Calculated properties

When cubic CaNaPt4 (#216) is calculated with r²SCAN, the atomic volume is 18.1 Å3/atom.
When Sr2ScGaO5 (Ima2) is calculated with r²SCAN, the shear modulus is 63 GPa and the Young's modulus E is 162 GPa.
We ran r²SCANh on hexagonal barium gallate (#173) (remark: without LO-TO splitting) and found that its highest optical phonon frequency at Γ is 819 cm^-1.
When tetragonal Mn2Pd3 (#139) is calculated with revTPSS, the highest magnetic moment on any atom is 3.75 μ_B, the saturation magnetisation μ_0M_s is 0.00 T, the absolute spin polarisation at the Fermi level is 0.00 % and the energy advantage of parallel spin alignment over the best alternative arrangement is -261 meV per magnetic atom. In experiments on Mn2Pd3 (phase not stated), the ordered moment is 4.1 μB (for Mn, neutron diffraction).